Simulation summary

## a-InGaZnO₄ at a low density of 4.75 g/cm³, In atom (bonded to 5 O at 2.05 to 2.39 Å), sample 7, generated by quenching, no defect introduced
r2SCAN results
remark: such values missed their lab check, which had only other elements; a learned potential made the glass
indium-115 quadrupolar coupling C_Q: -162 MHz
quadrupolar asymmetry: 0.29